Computed values

## gamma′-TiCo3, -2.4% biaxial strain in the (111) plane
r²SCAN results
remark: doubtful; without LO-TO splitting
ω_max(Γ): 327 1/cm

## orthorhombic AgAuIn2Te4 (space group Fmm2, No. 42)
GGA-PBEsol results
volume: 33.2 Å³ per atom

## trigonal BaMgAsH (space group P3m1, No. 156)
AFQMC results
cohesive energy (E_coh): 3.173 eV/atom

## NbAu2 (space group Cmcm)
GGA-PBEsol results
bulk modulus: 199 GPa

## tetragonal ScCuOTe (space group P4/nmm, No. 129)
DD-RSH-CAM results
calculated minimum direct band gap: 2.125 eV

## Zr3IrGa5 (space group P-62m)
GGA-PBEsol results
electron-phonon resistivity at 300 K: 47.7 μΩ-cm

## CaAuHg3 (space group I4mm)
PET-OMat-S (machine-learned potential) results
lowest zone-center optical phonon frequency (negative if imaginary): 20.31 1/cm

## Zn6TiO8 (space group Fm-3m), +1.5% uniaxial strain along [111]
PET-OMat-S (machine-learned potential) results
strain-induced change in total energy: 1.225 meV per atom
uniaxial stress (+ tensile, − compressive): 2.448 GPa

## antiperovskite Er3InC
GGA-PBEsol results
remark: not the ground state
heat of formation: -0.45 eV/atom

## tetragonal lanthanum tantalate (space group I41/amd, No. 141), on the lattice of LaVO4
HSE results
lowest zone-center optical phonon frequency (negative if imaginary): -73.14 1/cm

## monoclinic Ga3SnCN3 (space group Pm, No. 6)
r²SCAN results
orientationally averaged effective hole mass (harmonic average): 0.375 m_e

## monoclinic strontium dialuminate (space group C2/c, No. 15), +1% uniaxial strain along [010]
r²SCAN results
strain-induced change in total energy: 0.685 meV per atom
uniaxial stress (+ tensile, − compressive): 1.685 GPa